Compound & Symmetry & System & Functional & Energy of the lowest bright exciton [eV] & Refractive index at 589 nm with excitons \\
\hline
AlSiO$_3$ & #162 & +2% uniaxial strain along [1-100] & HSE06+BSE & 5.771 & 1.848 \\